amorphous SiO$_2$ with 4.1×10¹⁴ OH/cm², Mo(C6H6)2 adsorbed on a full inhibitor layer of acetic acid (bound by AcOH + OH* → C2H3O2* + H2O; 3.4 per nm²), 1.45 nm² supercell / transition-state theory on optB88-vdW//r2SCAN+rVV10 (remark: not checked against measurements; a structure isn't fully relaxed; one patch of a glass that a learned potential made; the slab has a lower form; with estimated vibrations) / E$_a$(molecular desorption, 250 °C) in the Arrhenius rate law 0.79 eV / base-10 logarithm of the rate constant for desorption of the intact molecule in s⁻¹ at 150 °C 7.0 / base-10 logarithm of the rate constant for desorption of the intact molecule in s⁻¹ at 250 °C 8.8 / base-10 logarithm of the rate constant for desorption of the intact molecule in s⁻¹ at 350 °C 10.0
β-Si$_3$N$_4$(0001) with 6.0 × 10¹⁴ cm⁻² OH and 6.0 × 10¹⁴ cm⁻² NH, 3-hexyne adsorbed, 1.50 nm² supercell / transition-state theory on HSE06-D3(BJ)//r2SCAN+rVV10 (remark: not checked against measurements; the slab has a lower form) / E$_a$(molecular desorption, 250 °C) in the Arrhenius rate law 0.56 eV / base-10 logarithm of the rate constant for desorption of the intact molecule in s⁻¹ at 150 °C 10.2 / base-10 logarithm of the rate constant for desorption of the intact molecule in s⁻¹ at 250 °C 11.5 / base-10 logarithm of the rate constant for desorption of the intact molecule in s⁻¹ at 350 °C 12.3 / base-10 logarithm of the rate constant for desorption of the intact molecule in s⁻¹ at 450 °C 12.9